tetragonal SrCuPF (space group P4/nmm), at the lattice parameters of SrCuAsF by PET-MAD-S 1.6 (machine-learned potential) (remark: without LO-TO splitting) → ω_max(Γ) 306 cm-1
PtSiP2 (space group P-4m2) by DFT (PBEsol) → bulk modulus B 124 GPa
trigonal CuAuTe2 (space group P3m1) by DFT (r2SCAN) → cell volume per atom 27 Å³/atom
V5Ge (space group Cmmm), at 15 GPa by DFT (PBEsol) → mean density of states in a window of roughly ±0.2 eV centred on EF 0.862 states/eV per atom
Zr2Pt2GaBi (space group I-42d) by HISS → theoretical energy gap 1.3 eV
tetragonal TaWV2Ge2 (space group P4mm) by hybrid DFT (HSE06) → cell volume per atom 15 Å³/atom
tetragonal Hf3ZrRh2 (space group P4/mmm), at the lattice parameters of Hf3TaRh2 by vdW-DF2 → mean density of states in a window of roughly ±0.2 eV centred on EF 0.842 states/eV per atom
CaF2-type nickel disilicide, biaxially strained by -0.75% in the (110) plane by HISS → theoretical energy gap 0.0 eV
rhombohedral Cs4ZnP2 (space group R-3m), biaxially strained by -0.8% in the (0001) plane by DFT (r2SCAN) (remark: without LO-TO splitting) → ω_max(Γ) 413 cm-1
tetragonal Ge5C (space group I-4m2) by DFT (PBEsol) → mean density of states in a window of roughly ±0.2 eV centred on EF 0.112 states/eV per atom
monoclinic CoFe4 (space group C2/m) by DFT (PBEsol) (remark: doubtful) → mean density of states in a window of roughly ±0.4 eV centred on EF 1.518 states/eV per atom, DOS spin polarization near EF 1.48 %, highest Gamma-point phonon wavenumber of the calculated cell 282.1 cm-1, maximum local spin moment 1.348 μB
monoclinic Cs4H4TeS3 (space group Cm), at the lattice parameters of Rb4H4TeS3 by DD-PBE0 → theoretical smallest direct gap 2.913 eV
orthorhombic Pd9AlIn2 (space group Immm) by DFT (PBEsol) → longitudinal wave velocity of the polycrystalline aggregate 4.707 km/s, transverse wave speed cT in a polycrystalline solid 2.136 km/s, Debye temperature derived from elastic moduli 289.4 K
T2-MgAl2C2 by DFT (r2SCAN) → bulk modulus B 145 GPa
tetragonal Ti2MoNi (space group P4/mmm) by rVV10 → mean density of states in a window of roughly ±0.2 eV centred on EF 0.958 states/eV per atom, avg. Fermi velocity vF 2.906 10⁵ m/s
tetragonal Ag3ZnIn2 (space group P4/mmm), at the lattice parameters of Mg3ZnIn2 by DFT (LDA) → theoretical energy gap 0.0 eV